When Ti2KBr7 (P2_1/m) is calculated with r2SCAN+U+rVV10, the hull distance is 6 meV/atom and the mass density is 3.88 g/cc.

We ran r²SCAN on AlPt5Pd2 (Pbam) and found that its volume-normalized absorption cross section of a small nanosphere in water (400–700 nm) is 13 μm²/μm³ and its volume-normalized absorption cross section of a small nanosphere in water (700–1350 nm) is 2.6 μm²/μm³.